Crystal  Symmetry  Theory  Bulk elastic modulus [GPa]
PbSi₂N₄  P2₁/m  GFN1-xTB (tight binding)  104